Crystal	Symmetry	System	Functional	Remark	Result	experiment
YZrNi2	Amm2	-	r2SCAN meta-GGA	-	shear modulus 28 GPa; modulus of elasticity 76 GPa	-
Zr3Ru2Ag2	I4/mmm	-	r2SCAN meta-GGA	-	total magnetic moment per atom 0.00 μ_B/atom	-
La2BC	C2/m	(40-1) surface	r2SCAN meta-GGA	-	WF 2.71 eV	-
Ni7Pt4Te	I4/mmm	(001) surface	RPBE	on (001), next to Ni	RPBE activation energy for H2 dissociation from the gas phase 2.27 eV; H2 dissociation TS energy (RPBE) 2.27 eV	-
ZrTa2S7	P21/m	-	r2SCAN+rVV10	-	enthalpy of formation -1.27 eV/atom	-
NdYBI8	C2	-	r2SCAN meta-GGA	-	density 3.84 g/cm3; decomposition energy ΔE_d (compound minus competing phases) 31 meV atom⁻¹	-
Pd3Au3Zn2Ga2Al2(0001)	P-3m1	-	r2SCAN meta-GGA	-	γ_surf 0.89 J/m^2	-
ilmenite-type zinc metatitanate	R-3	-	r2SCAN+U	-	density 5.18 g/cm3; decomposition energy ΔE_d (compound minus competing phases) 11 meV atom⁻¹	density = 5.16 g/cm³
Sn5Se8	R-3m	-	r2SCAN+rVV10	-	B_0 35 GPa	-
delafossite SmCuO2	-	-	r2SCAN meta-GGA	-	shear modulus 31 GPa; modulus of elasticity 86 GPa	-
Ba4IrO7	Pc	-	r2SCAN meta-GGA	-	total magnetic moment per atom 0.00 μ_B/atom	-
La31IrO48(01-12)	R-3	-	r2SCAN meta-GGA	-	γ_surf 0.91 J/m^2	-